First-principles data

compound & space group & system & theory & remark & result \\
\hline
the reaction Ta(CH3O)4(NH)* → Ta(CH3OH)(CH3O)3N* on N-terminated ε-TaN(10-11) & - & - & r2SCAN+rVV10//rev-vdW-DF2 & this method puts whole depositions too far uphill & energy of reaction with all species adsorbed separately 0.53 eV \\
amorphous HfO$_{2}$ on an amorphous Al$_{2}$O$_{3}$ substrate & - & O atom (bonded to 1 Al at 1.75 Å and 2 Hf at 2.01 to 2.56 Å; 3.1 Å from the defect's centre; 1.3 Å into the amorphous Al2O3 from the interface) at an O vacancy (charge 0; 0.5 Å into the amorphous Al2O3 from the interface) in a stack & HSE06 ΔSCF & atoms' shifts narrowly missed their lab check; one small model of the interface & O 1s core-level shift with respect to the mean binding energy in the interior of a-Al$_{2}$O$_{3}$ without the defect -0.71 eV \\
NiAl & Pm-3m & Sc on Ni's site, rich limits set by the pure elements or spontaneous vacancies, ignoring other compounds & DFT (r2SCAN) & not checked against measurements & Sc impurity formation energy in the Ni-rich limit, referenced to bulk Sc 2.23 eV; Sc impurity formation energy in the Al-rich limit, referenced to bulk Sc 1.18 eV \\
wurtzite gallium nitride & P6$_{3}$mc, #186 & Hg-on-Ga substitution ($\mathrm{Hg_{Ga}}$), charge 0, spin 1/2, about Cs symmetry, nucleus: Hg with 4 N at 2.17 to 2.32 Å, part of the defect, 2.32 Å from the atom with the most spin & r2SCAN on HSE06 geometries & the isotropic part lacks core polarization & ¹⁹⁹Hg isotropic hyperfine parameter a -882 MHz; anisotropic ¹⁹⁹Hg hyperfine constant b (A∥ = a + 2b) 87.5 MHz \\
an extra Rh atom in amorphous GeS2 & - & charge -1, Fermi level at mid-gap, mean over cells' lowest sites & r2SCAN+rVV10 on r2SCAN geometries & not checked against measurements; a learned potential made the glass; the guest binds to a flaw of the glass in some cells & solution energy relative to bulk Rh -0.36 eV; solution energy relative to a free rhodium atom -6.15 eV \\
4H-SiC & P63mc & Mg on Si's site next to Ti on Si's site, 4H polytype, charge 0, spin 1, on the quasi-cubic site of Si and the quasi-cubic site of Si, about C1 symmetry, nucleus: Mg with 4 C at 2.04 to 2.14 Å, part of the defect, 2.14 Å from the atom with the most spin & hybrid DFT (HSE06) & the ground state is unsure & magnesium-25 quadrupole coupling constant eQV_zz/h -14.4 MHz; asymmetry parameter of the electric-field-gradient (EFG) tensor 0.08; N↑ − N↓ in the atom's Voronoi cell 0.101 electrons; s-projected spin magnetization within the atom's PAW sphere -0.007 electrons; site-projected net spin of p character (PAW sphere) 0.035 electrons; atomic d spin population ρ$_{d}$ (PAW sphere) 0.013 electrons \\
vanadium trialuminide & I4/mmm, #139 & D0₂₂, uniaxial tension along [001], other stresses relaxed & DFT (r2SCAN) & run without spin, though a magnetic state lies lower at the highest stress; past the first instability in r2SCAN & elastic strain energy per atom under a tensile strain of 17.5% 278.2 meV/atom; elastic strain energy per atom under a tensile strain of 20% 345.8 meV/atom; elastic strain energy per atom under a tensile strain of 22.5% 416.0 meV/atom; elastic strain energy per atom under a tensile strain of 25% 487.6 meV/atom; elastic strain energy per atom under a tensile strain of 27.5% 559.2 meV/atom; elastic strain energy per atom under a tensile strain of 30% 630.1 meV/atom \\
amorphous In-Zn oxide (In:Zn = 1:2) & - & Zn atom (bonded to 4 O at 1.94 to 2.02 Å), defect-free, quenched sample 3 & DFT (r2SCAN) & such values missed their lab check; a learned potential made the glass & ⁶⁷Zn quadrupole coupling C_Q (eQV_zz/h) 16.3 MHz; EFG tensor asymmetry 0.72 \\
amorphous In-Ga mixed oxide with a molar In-to-Ga ratio of 1:5 & - & O atom (of a hydroxyl; neighbours Ga at 2.00 Å (which has 5 O), In at 2.23 Å (6 O), Ga at 2.26 Å (6 O); H at 0.981 Å; 0.98 Å from the defect) at interstitial H (charge +1; as a hydroxyl; nearest metals Ga at 2.4 Å, Ga at 2.6 Å, Ga at 2.7 Å, In at 2.8 Å and In at 2.9 Å), 1 eV broadening, energies calibrated against the measured ZnO peak & r2SCAN with a full core hole & such values missed their lab check; a learned potential made the glass & photon energy at which the O K-edge absorption cross section first reaches 0.25 Mb 533.82 eV; intensity-weighted mean energy of the O K-edge absorption (528–548 eV) 539.53 eV; E$_{peak}$ (O K-edge XAS, peak 1 of 2) 536.0 eV; energy of the 2nd of 2 maxima in the oxygen K-edge X-ray absorption spectrum 539.1 eV \\
MoO$_{2}$Cl$_{2}$ on Si-terminated tetragonal MoSi$_{2}$(112) with 4.8 preadsorbed Cl atoms per nm² & - & 1.24 nm² surface supercell & rev-vdW-DF2 & the surface itself rearranges; the layer rearranges into a higher form than its reference, and a lower one may exist & longest Mo-O bond length in the adsorbate 2.12 Å \\
2H-aluminum nitride & - & C-on-Al substitution ($\mathrm{C_{Al}}$), spin state with total moment 0 μB for defect charge -1 and 1 μB for defect charge -2, metastable form of the defect at charge -1 & DFT (r2SCAN) & it has rearranged away from the named sites; one charge is never the lowest (negative U); one vibration describes it poorly; such barriers missed their lab check, and real ones can be far lower & classical electron capture barrier at charge -1 from the configuration coordinate diagram 0.57 eV \\
zincblende gallium arsenide & - & Mn-on-Ga substitution ($\mathrm{Mn_{Ga}}$), charge 0, spin 2, about C3v symmetry, nucleus: As with 4 Ga at 2.45 to 2.46 Å, 6.2 Å from the atom with the most spin, mean of 3 alike & PBEsol on HSE06 geometries & - & ⁷⁵As NQCC 5.64 MHz; N↑ − N↓ in the atom's Voronoi cell -0.014 electrons \\
surface reaction Si$_{2}$H$_{6}$* → SiH$_{3}$SiH$_{2}$* + H* on the (111) face of NiSi with mixed Ni–Si termination and 1.9 preadsorbed OCH(CH3)CH2N(CH3)2 per nm² & - & 1.54 nm² cell, dmap: 1-dimethylamino-2-propoxide & rev-vdW-DF2 & this method missed its lab check on clean surfaces' barriers; an adsorbed state may be short-lived; the layer has a lower arrangement that the search missed; the surface itself rearranges & forward barrier E$_{a}$,fwd, referenced to the adsorbed reactant 0.03 eV \\
In-Ga-Zn oxide (amorphous, 2:1:3 metal atomic ratio) & - & In atom (bonded to 6 O; 3.73 Å from the defect) at interstitial H (charge +1; as a hydroxyl; nearest metals Ga at 2.4 Å, In at 2.5 Å, Zn at 2.6 Å, Zn at 2.7 Å and In at 3.2 Å) & DFT (r2SCAN) & not checked against measurements; a learned potential made the glass; includes a lasting rearrangement of the glass; without the cell's charged background, about 0.2 eV higher per unit of positive charge; with the core hole its sign may differ & initial-state contribution to the In 1s binding energy shift from the average over In atoms in the defect-free film -0.22 eV; initial-state In 1s core-level binding energy shift relative to the same atom in the defect-free structure 0.00 eV \\
ordered Hf$_{0.5}$Zr$_{0.5}$O$_{2}$ & Pc, #7 & vacancy–La defect pair ($\mathrm{Va_{O}}$–$\mathrm{La_{Hf}}$), polar orthorhombic phase, Hf and Zr in alternate (001) planes, charge -2, spin 1/2, on the O site with 2 Hf and 1 Zr at a mean 2.11 Å, about C1 symmetry, nucleus: Zr with 7 O at 2.04 to 2.33 Å, 6.19 Å from the atom with the most spin & PBEsol on HSE06 geometries & - & N↑ − N↓ in the atom's Voronoi cell 0.080 electrons \\
TaH(CH$_{3}$)$_{2}$Cl$_{2}$ + H$_{2}$ → TaH$_{2}$(CH$_{3}$)Cl$_{2}$ + CH$_{4}$ protolysis transition state in the gas phase & - & singlet pathway & ωB97X-D3(BJ) & - & Ta-C distance (breaking bond) 2.37 Å; Mayer bond index of the breaking Ta···C bond 0.70; H–H distance of the bond being broken 0.96 Å; H-H Mayer bond order (breaking bond) 0.41; length of the developing tantalum–hydrogen bond 1.88 Å; Mayer bond order between the bond-forming Ta and H atoms 0.50 \\
(101)-oriented alpha-cristobalite SiO$_{2}$ with 4.9 Q3 Si-OH surface sites per nm² & - & band of the N-Si stretch of SiH bonded to two N and O (mixed with the symmetric N-C stretch of CH3 bonded to N; one mode per cell) at the reacting site after the step Hf-O-H* + SiH(NMe2)3 → Hf-O-SiH(NMe2)2* + HNMe2 (earlier: HfCl4 binds at O-H and loses Cl as HCl, then H2O replaces the grafted group's Cl with OH, releasing HCl (three times)), 1.6 nm² supercell & r2SCAN+rVV10 & the product may have lower forms & average interatomic distance in the bonds that stretch 1.804 Å; Cartesian force constant of the bonded pair projected onto the bond axis 12.5 eV/Å²; weight of the assigned motion in the band 36 % \\
sphalerite (zinc sulfide) & - & Sn-on-Zn substitution ($\mathrm{Sn_{Zn}}$) & DD-RSH-CAM & - & Sn–S nearest-neighbour bond length for charge +2 2.37 Å; off-center displacement of Sn (charge state +2) 0.01 Å; Sn–S nearest-neighbour bond length for charge +1 2.50 Å; off-center displacement of Sn (charge state +1) 0.07 Å; Sn–S nearest-neighbour bond length for charge 0 2.60 Å; off-center displacement of Sn (charge state 0) 0.71 Å \\
tungsten diselenide & P6$_{3}$/mmc, #194 & 2H phase, stretched in the [10$\bar{1}$0] direction, transverse and shear stresses relaxed & r2SCAN+rVV10 & - & elastic strain energy per atom under a tensile strain of 15% 204.6 meV/atom; elastic strain energy per atom under a tensile strain of 17.5% 265.2 meV/atom; elastic strain energy per atom under a tensile strain of 20% 330.0 meV/atom; elastic strain energy per atom under a tensile strain of 22.5% 398.0 meV/atom; elastic strain energy per atom under a tensile strain of 25% 468.1 meV/atom; elastic strain energy per atom under a tensile strain of 27.5% 539.2 meV/atom \\
MoP & P-6m2 & Zn on Mo's site & DFT (r2SCAN) & - & partial charge on zinc from Bader analysis 0.72 e; local magnetic moment on Zn 0 μB; Ω$_{rel}$ 3.4 Å^3; nearest Zn–P separation 2.52 Å; nearest Zn–Mo separation 3.17 Å \\
dimethylaminotrimethylsilane adsorbed on the bare (110) surface of IrO$_{2}$ & - & coverage 0.83 per nm², reacted: split into SiC4H12N (on Ir and O) and CH3 (on Ir), 1 Si-C bond opened & r2SCAN+rVV10 & this method missed its lab check; the thin slab distorts; other products may be lower & energy of reactive adsorption from the gas phase, negative for exothermic adsorption -5.70 eV \\
amorphous Ga-Zn mixed oxide with a molar Ga-to-Zn ratio of 1:1 & - & O atom (bonded to 3 Ga at 1.86 to 1.89 Å), sample 8, generated by quenching, no defect introduced & HSE06 on r2SCAN geometries & such values missed their lab check; a learned potential made the glass & nuclear quadrupole coupling constant C_Q of ¹⁷O 5.67 MHz \\
Si substituted at the Ru position in non-crystalline Ru$_{80}$P$_{20}$ & - & averaged over sites & DFT (r2SCAN) & a learned potential made the glass & atoms-in-molecules (AIM) charge on Si 0.63 e; volume of the Bader basin of Si 10.9 Å^3; magnetic moment of Si 0 μB; distance from Si to its nearest neighbor 2.43 Å \\
the reaction MoOCl3* → MoOCl2* + Cl* on Si-terminated Mo5Si3(110) & - & - & RPBE//rev-vdW-DF2 & this method puts whole depositions too far uphill; a bond is so stretched that an adsorbate may be little more than its pieces & energy of reaction with all species adsorbed separately -0.57 eV \\
Mo/o-HfO$_{2}$/Mo stack in short circuit ((001)-oriented Pca2_1 film, (110)-oriented metal) & - & 8 cation planes thick, bcc Mo strained to fit the film, abrupt single-domain model, polarization counted from cubic fluorite, with 1/2 O added for each outermost cation at its top interface & PBEsol on r2SCAN+rVV10 geometries & not checked against measurements; such voltages were far off in lab checks, mostly with the wrong sign & built-in potential difference at zero D field (electron SBH, top minus bottom) -0.35 V \\
free-standing (0001) film of hexagonal La$_{2}$O$_{3}$, space group P-3m1, 8 cation layers thick & - & Miller indices referred to a 3.9 × 3.9 × 6.1 Å cell, clean surface & HSE06 on r2SCAN+rVV10 geometries & not checked against measurements & surface energy per unit area (mean of both faces) 0.72 J m⁻²; energy above bulk hexagonal (P-3m1) 150.8 meV per cation; absolute electrostatic potential energy difference between the vacuum regions on either side of the slab 0.00 eV \\
zirconium disilicide & Cmcm, #63 & random distribution of interstitial nitrogen, concentration of 5.9 per 100 host sites & DFT (PBEsol) & the interstitials may not be on their most stable site & Fermi-level DOS per atom 0.27 states/(eV atom) \\
C_O near the a-Al$_{2}$O$_{3}$/a-InGaZnO$_{4}$ interface & - & a-InGaZnO$_{4}$ side of interface 2, d = 6.3 Å & TASK & one site in one model; shallow levels aren't counted; the defect moves or rebonds away from this site; its depth differs with its charge & equilibrium charge state over the entire bandgap of amorphous InGaZnO$_{4}$ 6 e \\
wurtzite zinc oxide & - & Na–Cu defect pair ($\mathrm{Na_{Zn}}$–$\mathrm{Cu_{Zn}}$), charge 0, spin 1, about Cs symmetry, nucleus: Zn with 4 O at 1.95 to 2.03 Å, 3.22 Å from the atom with the most spin, mean of 2 alike & r2SCAN on HSE06 geometries & the isotropic part lacks core polarization & ⁶⁷Zn Fermi contact parameter a -3.35 MHz; axial hyperfine parameter b(⁶⁷Zn) (where A∥ = a + 2b) 0.47 MHz \\
platinum dialuminide & Fm$\bar{3}$m, #225 & fluorite structure, uniaxial tension along [211], all other stress components relaxed & DFT (r2SCAN) & - & [01$\bar{1}$] lateral strain at a longitudinal tensile strain of 1% -0.4 %; [01$\bar{1}$] lateral strain at a longitudinal tensile strain of 2.5% -1.1 %; [01$\bar{1}$] lateral strain at a longitudinal tensile strain of 5% -2.5 %; [01$\bar{1}$] lateral strain at a longitudinal tensile strain of 6.2% -3.8 % \\
silicon carbodiimide nitride & Aea2, #41 & Sc-on-Si substitution ($\mathrm{Sc_{Si}}$), Δμ_Sc = -4.75 eV, Δμ_Si = -2.98 eV, relative to the elemental phases & r2SCAN with HSE06 band edges + a polaron self-interaction correction & the host itself is unstable; the chemical potentials are unsure; not converged with the cell's size; not checked against measurements & defect formation energy ΔH$_{D}$,q (q = 0, E$_{F}$ = E$_{V}$) 2.88 eV \\
the aqueous equilibrium [Pt(C2H3N3)(H2O)3]²⁺ ⇌ [Pt(C2H3N3)(OH)(H2O)2]⁺ + H⁺ & - & ligand, in any protonation state: 1,2,4-triazole & ωB97M-V/SMD//B3LYP-D4 with no outer waters and a literature proton hydration energy & this method missed its lab check; the method's mean absolute error on like measurements is 4.1 log units & −log K$_{a}$ at 25 °C -2.0; Δ$_{r}$G° at 25 °C -11.6 kJ mol⁻¹ \\